{"compound": "solid Rh2(C11H19N2)4 (C11H19N2 has SMILES CC(C)(C)c1cc(C(C)(C)C)[n-]n1)", "system": "molecular crystal, space group C2/c, 2 formula units per primitive cell", "method": "r²SCAN-D4//rev-vdW-DF2", "remark": "the same calculation in rev-vdW-DF2 missed its lab check on differences between like compounds; melting and decomposition are ignored; this method overstates metal-organics' vapor pressures, on average over tenfold", "base-10 logarithm of the vapor pressure in Pa at 25 °C": -8.9, "base-10 logarithm of the vapor pressure in Pa at 275 °C": 3.3, "base-10 logarithm of the vapor pressure in Pa at 325 °C": 4.5, "base-10 logarithm of the vapor pressure in Pa at 375 °C": 5.5, "temperature at which the vapour pressure of the solid reaches 1 Torr [K]": 506}
{"compound": "solid Ti2(C6H15NSi)2(NMe2)4 (C6H15NSi has SMILES CC[Si]([N-2])(CC)CC)", "system": "molecular crystal, space group P21/c, 2 formula units per primitive cell", "method": "rev-vdW-DF2", "remark": "this method missed its lab check on differences between like compounds; melting and decomposition are ignored; this method overstates metal-organics' vapor pressures, on average over tenfold; this functional's sublimation energies depend on the pseudopotentials", "base-10 logarithm of the vapor pressure in Pa at 200 °C": 0.6}